DFT results

S-doped Mo Σ3(112) GB (substitution at the compact site) by PET-MAD (a learned potential) -> per-defect segregation energy -1.17 eV, interfacial energy of the grain boundary -0.956 J/m², excess volume per unit area 1.04 angstrom